Calculated properties

compound  space group  case  method  remark  result
MgO (magnesium monoxide)  -  complex formed by substitutional scandium on the magnesium site and substitutional scandium on the magnesium site (Sc(Mg)–Sc(Mg)), most stable geometry for each charge state  hybrid DFT (HSE06)  the supercell may bias an open shell's anisotropy; not checked against measurements  biaxial strain coefficient of the defect formation energy ((001) plane, tensile positive), lowest value over all orientations, charge state +1, Fermi energy at the valence-band edge -147 meV/%; max. slope of formation energy vs. (001) biaxial tensile strain across orientational variants of the defect, q = +1, EF = VBM -129 meV/%; rate of change of the formation energy with uniaxial-stress tensile strain along [110], q = +1, Fermi energy at the valence band edge, lowest value over orientations -95 meV/%; formation energy change per unit tensile strain under [110] uniaxial stress, highest value over orientations, q = +1, EF at the valence band maximum -45 meV/%
monoclinic hafnium(IV) oxide  P2₁/c, No. 14  complex formed by a copper interstitial defect and substitutional indium on the hafnium site (Cuᵢ–In(Hf)), most stable geometry for each charge state  DFT (r2SCAN)  the supercell may bias an open shell's anisotropy; not checked against measurements  sensitivity of the defect formation energy to biaxial tensile strain in the (001) plane, charge state +1, electron chemical potential at the VBM -155 meV/%; strain derivative of the defect formation energy under uniaxial tension along [100], charge state +1, Fermi level at the VBM -75 meV/%
monoclinic gallium sesquioxide  -  complex formed by substitutional zirconium on the gallium site and substitutional lithium on the gallium site (Zr(Ga)–Li(Ga)), most stable geometry for each charge state  DD-r2SCAN  the supercell may bias an open shell's anisotropy; not checked against measurements  slope of the defect formation energy versus biaxial strain in the (001) plane (tensile positive) for charge state 0 -199 meV/%; formation energy change per unit tensile strain under [100] uniaxial stress, defect charge 0 -64 meV/%
α-quartz silicon(IV) oxide  -  complex formed by a lithium interstitial defect and substitutional gallium on the silicon site (Liᵢ–Ga(Si)), most stable geometry for each charge state  DD-r2SCAN  the supercell may bias an open shell's anisotropy; not checked against measurements  sensitivity of the defect formation energy to biaxial tensile strain in the (001) plane, charge state +1, electron chemical potential at the VBM -65 meV/%; rate of change of the formation energy with uniaxial-stress tensile strain along [100], q = +1, Fermi energy at the valence band edge, lowest value over orientations -42 meV/%; formation energy change per unit tensile strain under [100] uniaxial stress, highest value over orientations, q = +1, EF at the valence band maximum -5 meV/%
zircon-type hafnium(IV) silicate  -  complex formed by substitutional titanium on the hafnium site and substitutional lanthanum on the hafnium site (Ti(Hf)–La(Hf)), most stable geometry for each charge state  DFT (r2SCAN)  the supercell may bias an open shell's anisotropy; not checked against measurements  slope of the defect formation energy versus biaxial strain in the (001) plane (tensile positive) for charge state 0 -188 meV/%; dE_f/dε for uniaxial stress ∥ [100] (ε > 0 in tension, q = 0, min. over orientations) -110 meV/%; strain derivative of the defect formation energy for uniaxial stress along [100] (tensile strain positive), charge state 0, maximum over defect orientations -68 meV/%
HfZrO4  Pc  C on O's site next to W on Hf's site, an ordered alloy, in its lowest form at each charge  hybrid DFT (HSE06)  the supercell may bias an open shell's anisotropy; not checked against measurements  sensitivity of the defect formation energy to biaxial tensile strain in the (001) plane, charge state -1, electron chemical potential at the VBM -72 meV/%; strain derivative of the defect formation energy under uniaxial tension along [100], charge state -1, Fermi level at the VBM -8 meV/%
monoclinic zirconium(IV) oxide  P2₁/c, No. 14  complex formed by substitutional carbon on the oxygen site and substitutional aluminum on the zirconium site (C(O)–Al(Zr)), most stable geometry for each charge state  hybrid DFT (HSE06)  the supercell may bias an open shell's anisotropy; not checked against measurements  sensitivity of the defect formation energy to biaxial tensile strain in the (001) plane, charge state +2, electron chemical potential at the VBM -62 meV/%; strain derivative of the defect formation energy under uniaxial tension along [100], charge state +2, Fermi level at the VBM -40 meV/%
bixbyite yttrium sesquioxide  -  complex formed by substitutional germanium on the yttrium site and substitutional fluorine on the oxygen site (Ge(Y)–F(O)), most stable geometry for each charge state  DD-r2SCAN  the supercell may bias an open shell's anisotropy; not checked against measurements  biaxial strain coefficient of the defect formation energy ((001) plane, tensile positive), lowest value over all orientations, charge state -1, Fermi energy at the valence-band edge -95 meV/%; max. slope of formation energy vs. (001) biaxial tensile strain across orientational variants of the defect, q = -1, EF = VBM -38 meV/%; rate of change of the formation energy with uniaxial-stress tensile strain along [110], q = -1, Fermi energy at the valence band edge, lowest value over orientations -61 meV/%; formation energy change per unit tensile strain under [110] uniaxial stress, highest value over orientations, q = -1, EF at the valence band maximum 22 meV/%
corundum (aluminum(III) oxide)  -  complex formed by substitutional zinc on the aluminum site and substitutional hafnium on the aluminum site (Zn(Al)–Hf(Al)), most stable geometry for each charge state  hybrid DFT (HSE06)  the supercell may bias an open shell's anisotropy; not checked against measurements  sensitivity of the defect formation energy to biaxial tensile strain in the (001) plane, charge state +1, electron chemical potential at the VBM -323 meV/%; rate of change of the formation energy with uniaxial-stress tensile strain along [100], q = +1, Fermi energy at the valence band edge, lowest value over orientations -134 meV/%; formation energy change per unit tensile strain under [100] uniaxial stress, highest value over orientations, q = +1, EF at the valence band maximum -83 meV/%